Relaxed structures from a DFT study of Fe on In's site at the P core of the 90° Shockley partial in InP (F-43m)

They can include metastable forms and reference structures, such as a clean host or a free molecule. Learned potentials proposed many of the starting structures, and made any amorphous part.

The defect in the dipole's cell (FeIn287P288, charge -2, net moment 3 μB), relaxed in r2SCAN:
576
Lattice="20.4103 -20.5032 0.021 22.9027 20.5032 -0.0398 0 0 16.707" pbc="T T T"
P 11.416 -10.674 0.022
P 21.14 -7.263 0.003
P 28.31 -7.258 0.002
In 8.951 -6.369 0.016
In 23.551 -6.396 0.002
In 30.709 -6.399 0.028
P 37.686 -3.926 0
P 8.85 -3.813 0.015
P 23.699 -3.838 -0.003
P 30.793 -3.847 0.023
In 3.96 -2.979 0.006
In 18.934 -2.986 -0.002
In 26.11 -2.951 -0.001
P 19.367 -0.452 -0.008
In 1.101 0.426 0.003
In 8.184 0.406 0.034
P 36.862 2.935 0.01
P 22.076 2.989 -0.01
In 17.379 3.901 -0.005
In 24.499 3.859 -0.009
P 31.885 6.337 0.042
P 17.442 6.444 0.004
P 24.603 6.419 -0.006
In 34.299 7.237 0.002
In 19.834 7.282 -0.005
In 27.029 7.26 0.002
P 12.646 9.793 -0.014
P 19.84 9.833 0.002
P 27.054 9.825 -0.007
In 15.04 10.634 0.03
In 22.237 10.694 -0.01
In 29.476 10.678 0.007
P 29.44 13.244 -0.016
P 22.18 13.251 -0.016
In 17.383 14.035 -0.004
In 24.584 14.104 -0.022
In 19.626 17.498 -0.031
P 3.529 -0.441 0.066
P 15.001 13.176 0.085
In 14.547 0.594 0.197
In 31.907 3.735 0.177
In 33.184 -2.982 0.31
P 33.804 -0.534 1.067
In 12.056 0.596 1.462
P 35.976 -0.62 1.746
P 12.754 -3.72 1.928
In 12.672 -6.3 2.03
P 30.25 -0.464 2.035
In 25.402 0.438 1.999
In 40.834 0.443 2.044
P 11.425 3.039 2.013
In 6.753 3.898 2.031
In 13.787 3.944 2.047
In 9.064 7.286 2.029
In 23.217 17.512 2.049
P 22.836 20.058 2.046
P 17.617 -17.509 2.09
In 20.023 -16.651 2.095
P 19.91 -14.095 2.093
P 27.082 -14.059 2.066
In 15.01 -13.283 2.099
In 22.315 -13.24 2.091
P 15.034 -10.695 2.093
P 22.288 -10.683 2.088
P 29.448 -10.677 2.077
In 31.857 -9.887 2.088
In 10.215 -9.77 2.116
In 17.458 -9.829 2.095
In 24.688 -9.814 2.089
P 31.842 -7.356 2.094
P 17.518 -7.26 2.1
P 24.73 -7.261 2.086
P 10.231 -7.179 2.103
In 19.945 -6.405 2.093
In 27.132 -6.401 2.085
P 27.25 -3.851 2.075
P 5.22 -3.817 2.106
P 20.102 -3.845 2.098
In 36.494 -3.119 2.098
In 22.531 -2.966 2.083
In 7.644 -2.915 2.141
In 15.282 -2.929 2.059
In 29.635 -2.943 2.093
P 15.908 -0.442 2.118
P 22.949 -0.427 2.062
In 4.779 0.43 2.131
In 18.283 0.424 2.108
P 4.389 2.978 2.071
P 18.509 2.982 2.083
P 25.717 2.991 2.063
In 35.435 3.673 2.084
In 28.186 3.812 2.072
In 20.905 3.852 2.084
P 35.501 6.294 2.069
P 21.007 6.41 2.086
P 28.248 6.389 2.081
P 13.84 6.477 2.081
In 30.691 7.223 2.133
In 16.245 7.267 2.093
In 23.411 7.277 2.085
P 16.242 9.811 2.115
P 23.437 9.839 2.082
P 30.707 9.814 2.095
In 18.633 10.665 2.092
In 25.85 10.695 2.081
P 18.581 13.215 2.092
P 25.81 13.259 2.071
In 20.964 14.089 2.075
In 28.227 14.124 2.076
P 20.833 16.643 2.057
In 34.219 -6.517 2.216
P 33.029 2.674 2.23
P 7.235 -0.376 2.253
P 34.157 -3.997 2.401
Fe 32.368 0.353 2.655
P 12.319 -0.419 3.854
In 28.898 0.41 3.987
In 37.047 0.413 3.953
P 30.651 -4.042 4.149
In 11.645 -2.885 4.088
P 26.479 -0.436 4.125
P 39.557 -0.433 4.062
P 14.924 2.973 4.12
P 36.831 2.965 4.133
P 7.874 3.106 4.142
In 39.259 3.826 4.127
In 10.265 3.941 4.112
P 10.256 6.483 4.119
P 24.434 16.649 4.142
In 19.626 17.535 4.132
P 21.224 -17.519 4.181
In 23.623 -16.66 4.184
P 16.271 -14.111 4.179
P 23.506 -14.105 4.179
In 18.687 -13.252 4.179
In 25.9 -13.246 4.172
P 11.419 -10.69 4.194
P 18.676 -10.69 4.177
P 25.857 -10.695 4.174
In 28.254 -9.858 4.169
In 13.829 -9.776 4.171
In 21.09 -9.831 4.176
P 21.144 -7.272 4.175
P 28.257 -7.321 4.174
P 13.861 -7.187 4.151
In 30.666 -6.551 4.183
In 16.311 -6.368 4.183
In 23.552 -6.398 4.171
In 9.03 -6.24 4.194
P 37.697 -3.901 4.196
P 16.433 -3.803 4.191
P 23.698 -3.844 4.167
P 9.065 -3.631 4.199
In 3.934 -2.991 4.185
In 18.903 -2.966 4.18
In 26.109 -2.974 4.156
P 3.534 -0.447 4.175
P 19.364 -0.434 4.237
In 1.126 0.432 4.153
In 14.717 0.4 4.194
In 21.799 0.435 4.18
P 29.364 2.946 4.181
P 22.092 2.987 4.167
In 17.314 3.831 4.163
In 24.518 3.851 4.154
P 31.884 6.303 4.228
P 17.408 6.39 4.18
P 24.62 6.418 4.165
In 19.805 7.25 4.173
In 34.297 7.216 4.154
In 12.653 7.295 4.169
In 27.045 7.273 4.164
P 12.639 9.831 4.174
P 19.827 9.806 4.176
P 27.081 9.848 4.165
In 15.047 10.626 4.211
In 22.222 10.677 4.17
In 29.506 10.725 4.173
P 22.171 13.235 4.163
P 29.509 13.311 4.159
In 17.384 14.054 4.184
In 24.573 14.093 4.157
In 31.892 3.679 4.258
P 15.019 13.161 4.26
In 32.921 -3.007 4.438
In 8.357 0.587 4.382
P 32.265 -0.527 4.89
In 10.843 0.589 5.651
P 30.216 -0.6 5.933
P 36.139 -0.497 6.132
In 40.806 0.431 6.146
In 29.613 -3.077 6.221
In 25.386 0.452 6.237
P 11.431 3.038 6.175
In 20.896 3.838 6.25
In 28.15 3.845 6.235
In 13.822 3.859 6.223
P 13.834 6.416 6.239
P 35.55 6.388 6.249
In 9.066 7.283 6.22
P 25.801 13.241 6.243
In 20.965 14.097 6.248
In 28.216 14.102 6.24
P 20.828 16.655 6.224
In 23.214 17.524 6.228
P 22.844 20.074 6.197
P 17.592 -17.517 6.259
In 20.007 -16.664 6.266
P 19.9 -14.104 6.27
P 27.082 -14.064 6.274
In 15.058 -13.234 6.266
In 22.307 -13.25 6.268
P 15.05 -10.662 6.256
P 22.279 -10.69 6.267
P 29.45 -10.675 6.26
In 31.854 -9.861 6.286
In 10.217 -9.776 6.278
In 17.475 -9.818 6.263
In 24.679 -9.822 6.259
P 17.531 -7.257 6.256
P 24.715 -7.27 6.263
P 31.842 -7.326 6.294
P 10.231 -7.184 6.278
In 19.957 -6.404 6.261
In 27.119 -6.429 6.261
In 12.671 -6.304 6.263
P 27.214 -3.881 6.258
P 5.199 -3.846 6.263
P 20.112 -3.849 6.256
P 12.742 -3.717 6.27
In 22.54 -2.974 6.256
In 36.49 -3.04 6.265
In 7.61 -2.922 6.265
In 15.25 -2.914 6.301
P 6.989 -0.433 6.316
P 22.967 -0.437 6.262
In 4.619 0.424 6.299
In 18.124 0.431 6.31
P 4.38 2.983 6.258
P 18.486 2.978 6.256
P 25.7 3.002 6.254
In 35.618 3.814 6.267
In 6.754 3.889 6.258
P 21.002 6.401 6.259
P 28.238 6.411 6.262
In 16.229 7.25 6.27
In 30.68 7.239 6.285
In 23.409 7.264 6.251
P 16.239 9.797 6.296
P 23.434 9.826 6.256
P 30.704 9.825 6.265
In 18.632 10.652 6.264
In 25.847 10.679 6.252
P 18.587 13.202 6.263
In 34.226 -6.488 6.354
P 34.162 -3.951 6.447
P 15.661 -0.376 6.418
P 33.212 2.908 6.411
In 33.791 0.387 6.714
P 10.574 -0.436 8.028
In 29.161 0.416 8.148
In 37.344 0.405 8.171
In 25.893 -13.198 8.347
P 25.874 -10.65 8.349
In 28.279 -9.81 8.345
P 13.895 -7.233 8.328
In 16.335 -6.398 8.35
P 37.682 -3.927 8.345
P 16.488 -3.843 8.346
P 23.704 -3.836 8.349
In 26.116 -2.952 8.336
In 11.269 -2.905 8.26
P 19.37 -0.452 8.345
P 39.739 -0.451 8.284
P 26.649 -0.428 8.267
In 21.779 0.438 8.328
P 36.873 2.939 8.346
P 7.932 2.982 8.323
P 22.077 2.989 8.343
P 29.395 2.968 8.311
P 15.002 3.107 8.335
In 39.281 3.848 8.324
In 10.292 3.897 8.275
In 17.379 3.902 8.349
In 24.5 3.859 8.338
P 10.254 6.444 8.301
P 24.604 6.418 8.347
In 34.305 7.238 8.34
In 12.655 7.256 8.325
In 19.834 7.283 8.349
P 12.645 9.796 8.337
P 27.055 9.825 8.347
In 22.236 10.694 8.344
P 29.441 13.241 8.337
P 22.179 13.252 8.338
In 17.382 14.032 8.346
In 24.584 14.104 8.332
P 24.451 16.661 8.316
In 19.625 17.497 8.32
P 21.213 -17.521 8.357
In 23.609 -16.658 8.362
P 16.276 -14.093 8.361
P 23.509 -14.098 8.357
In 18.694 -13.241 8.36
P 11.416 -10.674 8.374
P 18.675 -10.677 8.358
In 13.84 -9.806 8.351
In 21.09 -9.822 8.356
P 21.141 -7.262 8.356
P 28.305 -7.259 8.353
In 8.951 -6.371 8.369
In 23.552 -6.394 8.352
In 30.705 -6.413 8.372
P 30.781 -3.855 8.358
P 8.85 -3.813 8.368
In 3.959 -2.979 8.36
In 18.936 -2.986 8.35
P 3.528 -0.441 8.421
In 1.1 0.426 8.358
In 8.184 0.406 8.388
In 31.879 3.757 8.442
P 31.885 6.347 8.385
P 17.441 6.446 8.358
In 27.029 7.26 8.351
P 19.84 9.834 8.356
In 15.037 10.642 8.38
In 29.478 10.674 8.355
P 14.995 13.188 8.429
In 33.188 -3.074 8.628
In 14.547 0.594 8.55
P 33.928 -0.606 9.224
In 12.056 0.596 9.816
P 35.992 -0.628 10.097
P 12.754 -3.72 10.281
In 25.4 0.443 10.345
P 17.619 -17.507 10.444
In 20.027 -16.651 10.449
P 19.91 -14.095 10.447
P 27.082 -14.059 10.42
In 22.315 -13.241 10.445
P 15.035 -10.69 10.447
P 22.287 -10.683 10.442
P 29.448 -10.676 10.43
In 31.858 -9.889 10.441
In 17.461 -9.827 10.448
In 24.686 -9.816 10.442
P 31.842 -7.355 10.445
P 24.725 -7.263 10.44
In 19.947 -6.404 10.446
In 27.127 -6.411 10.438
In 12.672 -6.3 10.383
P 27.234 -3.857 10.429
In 22.533 -2.966 10.433
In 29.636 -3.025 10.447
In 15.283 -2.929 10.412
P 30.047 -0.486 10.356
P 22.951 -0.426 10.415
In 40.833 0.445 10.399
P 4.389 2.978 10.424
P 11.425 3.04 10.366
P 18.51 2.982 10.436
P 25.715 2.993 10.418
In 35.532 3.707 10.434
In 28.179 3.813 10.425
In 6.753 3.898 10.385
In 13.787 3.945 10.4
In 20.906 3.852 10.437
P 35.504 6.312 10.423
P 21.008 6.41 10.439
P 28.246 6.387 10.435
P 13.84 6.478 10.434
In 9.064 7.287 10.383
In 16.244 7.271 10.445
In 23.411 7.277 10.438
P 23.437 9.838 10.435
P 30.707 9.814 10.447
In 18.632 10.666 10.446
In 25.85 10.694 10.435
P 18.578 13.217 10.446
P 25.81 13.258 10.425
In 20.963 14.089 10.429
In 28.228 14.123 10.429
P 20.829 16.644 10.411
In 23.216 17.511 10.403
P 22.834 20.058 10.403
In 15.022 -13.274 10.452
In 10.216 -9.771 10.468
P 17.519 -7.259 10.453
P 10.231 -7.18 10.456
P 5.221 -3.818 10.459
P 20.104 -3.844 10.451
In 36.505 -3.137 10.453
In 7.644 -2.916 10.494
P 15.909 -0.442 10.471
In 4.78 0.431 10.485
In 18.285 0.424 10.461
In 30.684 7.225 10.48
P 16.24 9.816 10.465
In 34.224 -6.528 10.573
P 7.235 -0.376 10.606
P 33.028 2.877 10.6
P 34.158 -3.997 10.757
In 32.366 0.394 11.004
P 12.32 -0.419 12.207
In 11.645 -2.885 12.441
P 39.549 -0.437 12.417
In 28.848 0.42 12.407
In 37.05 0.415 12.362
P 21.225 -17.518 12.536
In 23.624 -16.66 12.538
P 16.271 -14.109 12.535
P 23.506 -14.105 12.533
In 18.689 -13.251 12.534
In 25.9 -13.247 12.526
P 11.42 -10.685 12.549
P 18.676 -10.689 12.531
P 25.855 -10.696 12.528
In 28.253 -9.862 12.523
In 13.831 -9.773 12.527
In 21.09 -9.831 12.53
P 21.143 -7.272 12.529
P 28.252 -7.324 12.529
P 13.861 -7.185 12.505
In 30.666 -6.576 12.543
In 16.312 -6.367 12.537
In 23.55 -6.399 12.527
In 9.03 -6.24 12.547
P 30.645 -4.058 12.524
P 16.434 -3.803 12.544
P 23.694 -3.844 12.522
In 3.934 -2.991 12.537
In 18.904 -2.966 12.532
In 26.106 -2.981 12.519
P 3.535 -0.447 12.528
P 26.452 -0.435 12.489
In 1.128 0.432 12.507
In 14.717 0.4 12.547
In 21.8 0.435 12.534
P 29.361 2.946 12.541
P 14.924 2.973 12.473
P 22.092 2.988 12.52
P 36.84 2.965 12.507
P 7.874 3.106 12.495
In 17.314 3.832 12.515
In 39.274 3.829 12.486
In 10.265 3.941 12.465
In 24.516 3.852 12.512
P 17.408 6.391 12.531
P 24.62 6.418 12.519
P 10.256 6.483 12.473
In 34.307 7.224 12.522
In 12.653 7.294 12.522
In 19.805 7.25 12.526
In 27.045 7.271 12.523
P 12.639 9.832 12.528
P 19.826 9.806 12.529
P 27.081 9.846 12.518
In 22.222 10.677 12.523
In 29.506 10.724 12.528
P 22.171 13.235 12.516
P 29.509 13.31 12.511
In 17.385 14.05 12.541
In 24.573 14.093 12.51
P 24.434 16.649 12.495
In 19.625 17.529 12.489
P 37.693 -3.901 12.559
P 9.065 -3.632 12.552
P 19.365 -0.434 12.59
P 31.879 6.341 12.595
In 15.047 10.624 12.565
P 15.018 13.16 12.621
In 8.358 0.587 12.735
In 31.863 3.752 12.701
In 32.934 -3.107 12.848
P 32.271 -0.624 13.493
In 10.844 0.589 14.004
P 30.193 -0.618 14.321
P 36.088 -0.502 14.508
In 40.805 0.431 14.505
P 11.431 3.038 14.529
P 22.843 20.073 14.548
P 17.593 -17.518 14.619
In 20.008 -16.664 14.622
P 19.899 -14.104 14.625
P 27.081 -14.064 14.628
In 22.307 -13.251 14.623
In 15.058 -13.234 14.625
P 15.05 -10.662 14.611
P 22.278 -10.691 14.622
P 29.45 -10.677 14.615
In 31.854 -9.865 14.643
In 10.217 -9.774 14.637
In 17.475 -9.819 14.618
In 24.678 -9.824 14.614
P 17.531 -7.257 14.611
P 24.712 -7.272 14.618
P 10.231 -7.183 14.632
In 19.956 -6.404 14.616
In 27.117 -6.436 14.622
In 12.671 -6.303 14.618
P 27.201 -3.886 14.621
P 5.2 -3.847 14.616
P 20.11 -3.849 14.609
P 12.742 -3.717 14.623
In 29.603 -3.109 14.608
In 22.537 -2.975 14.613
In 36.49 -3.04 14.633
In 7.611 -2.923 14.618
P 22.961 -0.438 14.618
In 25.378 0.455 14.617
P 4.38 2.983 14.612
P 18.485 2.978 14.609
P 25.698 3.002 14.611
In 20.895 3.839 14.604
In 28.151 3.836 14.62
In 35.616 3.816 14.645
In 6.754 3.889 14.611
In 13.822 3.859 14.576
P 13.834 6.415 14.592
P 21.001 6.401 14.611
P 28.238 6.406 14.618
P 35.549 6.389 14.612
In 16.23 7.248 14.623
In 9.066 7.282 14.575
In 23.408 7.264 14.606
P 16.239 9.795 14.649
P 23.433 9.826 14.608
P 30.702 9.831 14.623
In 18.632 10.651 14.618
In 25.847 10.679 14.605
P 18.588 13.201 14.619
P 25.801 13.241 14.596
In 20.965 14.096 14.601
In 28.216 14.102 14.593
P 20.829 16.654 14.579
In 23.215 17.523 14.581
P 31.842 -7.33 14.657
In 34.229 -6.503 14.725
In 15.25 -2.913 14.655
P 6.99 -0.434 14.669
In 4.62 0.424 14.652
In 18.123 0.431 14.662
In 30.674 7.248 14.669
P 15.66 -0.376 14.771
P 33.206 2.916 14.796
P 34.174 -3.969 14.861
In 33.799 0.425 15.304
P 10.574 -0.436 16.382
In 37.333 0.398 16.538
In 11.27 -2.905 16.614
P 39.734 -0.452 16.635
P 26.655 -0.433 16.628
In 29.185 0.399 16.64
In 10.292 3.896 16.629
P 21.214 -17.521 16.712
In 23.61 -16.658 16.716
P 16.275 -14.096 16.717
P 23.51 -14.098 16.711
In 18.691 -13.243 16.715
In 25.893 -13.197 16.701
P 18.674 -10.679 16.712
P 25.875 -10.649 16.704
In 13.839 -9.806 16.708
In 21.088 -9.824 16.71
In 28.28 -9.808 16.7
P 13.894 -7.233 16.682
In 16.335 -6.398 16.704
P 16.487 -3.843 16.699
In 21.775 0.439 16.686
P 7.932 2.982 16.677
P 29.409 2.961 16.674
P 15.002 3.107 16.689
In 39.266 3.843 16.682
P 10.253 6.442 16.655
In 12.655 7.254 16.679
P 24.452 16.661 16.668
